DFT results

compound & case & theory & remark & energy at reaction coordinate s = 0.1 Å with respect to the initial structure [meV per 4-atom cell] & energy at reaction coordinate s = 0.19 Å with respect to the initial structure [meV per 4-atom cell] & energy at reaction coordinate s = 0.31 Å with respect to the initial structure [meV per 4-atom cell] & energy at reaction coordinate s = 0.41 Å with respect to the initial structure [meV per 4-atom cell] & energy at reaction coordinate s = 0.57 Å with respect to the initial structure [meV per 4-atom cell] \\
\hline
monolayer SnSe in the SnS structure & uniform polarization reversal at fixed lattice, s is the path length over all atoms & r2SCAN+rVV10 & not checked against measurements & 9.6 & 31.1 & 58.6 & 66.6 & 62.7 \\